Cs2ZnF5 (P4/mmm), -1% biaxial strain in the (001) plane; MS-PBEl; volume: 23 Å³/atom
tetragonal TiSiO$_4$ (I-4); MACE-MPA-0 (machine-learned potential); lowest zone-center optical phonon frequency (negative if imaginary): 76.91 cm^-1
triclinic RbCdYBr$_3$Cl$_3$ (P1); LAK; average electron effective mass: 0.62 m_0
rhombohedral HfTeH$_2$ (R3m); PBEsol0; theoretical minimum vertical band gap: 1.847 eV